Within r2SCAN meta-GGA, Au_Mg⁰ in Au1 In1 Mg1 [No. 189] (27-atom supercell, elemental reference states) is found to have a formation energy of 0.78 eV.
Within r2SCAN meta-GGA, V_Rh⁰ in Rh3 Sn2 Y1 [No. 183] (36-atom supercell, elemental reference states) is found to have a formation energy of 1.57 eV.